Calculated properties

Q: What does r²SCAN give for LiScTi₂O₆ (space group Pmc2₁)?
A: The CBM effective mass is 2.60 m_0.

Task: estimate the GGA-PBEsol result for Sr₄MoVO₈ (space group Cmmm).
Answer: electronic DOS in a window of about ±0.4 eV centered on the Fermi energy 0.315 states/eV per atom, spin polarization near the Fermi level 27.66 % and max. atomic spin moment m_s 0.816 μB

Task: estimate the r²SCAN+SOC result for the P_S defect in Ag₂CuSbS₄ (space group I-42m) (1 in 16) (remark: doubtful: it includes the strain energy of another functional's geometry).
Answer: substitutional energy 1.1 eV

Task: estimate the GGA-PBEsol result for RbCuF3 (space group I4/mcm).
Answer: lowest zone-center optical phonon frequency (negative if imaginary) 95.72 cm^-1

Task: estimate the HSE result for Ga₅AlP₄As₂(010) surface (space group Cm) (5.8 Å film).
Answer: average nearest-neighbour interatomic distance 2.360 Å, z_max − z_min of the slab's atomic positions 4.454 Å and minimum interatomic distance 2.325 Å

Q: What does LDA give for Pt₂CuZn(100) surface (space group I4/mmm) (9.9 Å film)?
A: The electronic DOS in a window of about ±0.2 eV centered on the Fermi energy is 0.355 states/eV per atom.

Task: estimate the GGA-PBEsol result for SrZrPt₂ (space group P4/mmm).
Answer: cell volume per atom 21 Å3/atom

Q: What does r²SCAN give for the Au_Cu defect (site 3 of 4) in Pt₃Cu₄Al (space group R3m) (25% Au)?
A: The lattice parameter a is 2.772 Å, the unit-cell edge length c is 51.29 Å, the mean distance between the dopant and its 12 nearest neighbours is 2.739 Å and the change in cell volume per atom is 5.237 %.

Q: What does MS-B86bl give for the Be_Si defect in Ta₂Si (space group I4/mcm) (1 in 8) (remark: doubtful: it includes the strain energy of another functional's geometry)?
A: The substitutional energy is 0.5 eV.

Task: estimate the r²SCAN result for a neutral Al interstitial in In2AlTe4 (space group I-42m) (28-atom cell).
Answer: maximum host-atom displacement 1.251 Å

Task: estimate the PET-OMat-S (machine-learned potential) result for Ga substituting for Ge in thortveitite-type Sc2Ge2O7 (space group C2/m) (1 in 6).
Answer: substitutional energy 1.4 eV

Task: estimate the r²SCAN result for the (11-20) surface of ZnHfN2 (space group R-3m) (6.6 Å film).
Answer: surface energy 1.3 J/m2

Task: estimate the r²SCAN result for the P_N defect in Hf₃AuN (space group R-3m) (1 in 7).
Answer: lattice parameter a 6.271 Å, unit-cell edge length c 7.680 Å, mean distance between the dopant and its 6 nearest neighbours 2.357 Å and change in cell volume per atom 3.397 %

Q: What does r²SCAN give for SrRuPF(100) surface (space group P4/nmm) (10.0 Å film)?
A: The average nearest-neighbour interatomic distance is 2.350 Å, the z_max − z_min of the slab's atomic positions is 8.213 Å and the minimum interatomic distance is 2.254 Å.

Task: estimate the r²SCAN+D3(BJ) result for the neutral vanadium self-interstitial in VAl₂Cl₈ (space group C2/c) (44-atom cell, from the pure elements) (remark: doubtful: the pseudopotential, basis or grid may have caused an error).
Answer: E_form 3.8 eV

Task: estimate the HSE result for Sc₄AsTeSe₃ (space group Cm).
Answer: ΔE_f -1.7 eV atom⁻¹

Q: What does GGA-PBEsol give for SrNiF₆(11-20) surface (space group R-3m) (10.7 Å film)?
A: The surface energy is 0.2 J/m2.

Q: What does GGA-PBEsol give for Ag₃Cu(101) surface (space group P4/nmm) (8.4 Å film)?
A: The surface energy is 1.3 J/m2.

Task: estimate the WC result for the Nb_V defect (14-fold site) in V₈W (space group I4/mmm) (1 in 24) (remark: doubtful: it includes the strain energy of another functional's geometry).
Answer: substitutional energy 0.2 eV

Q: What does r²SCAN give for the Zn_Si defect in MgLaRhSi₂ (space group I-4m2) (1 in 10)?
A: The substitutional energy is 1.2 eV.

Task: estimate the r²SCAN result for the Ga_Y⁰ defect in Y₂IrNi₃Ga₄ (space group P-4m2) (30-atom cell).
Answer: electronic DOS in a window of about ±0.4 eV centered on the Fermi energy 0.482 states/eV per atom

Task: estimate the HSE result for the Co_Pd defect in Ti₆PdIn (space group Pm-3) (1 in 4).
Answer: electronic DOS in a window of about ±0.4 eV centered on the Fermi energy 0.724 states/eV per atom

Q: What does vdW-DF-cx give for the Br_S defect (site 3 of 3) in CdHg₂S₃ (space group Cc) (1 in 18)?
A: The theoretical electronic gap between occupied and empty levels is 0.000 eV.

Task: estimate the BEEF-vdW result for Ti2TaNb8 (space group C2/m).
Answer: theoretical band-gap energy 0.0 eV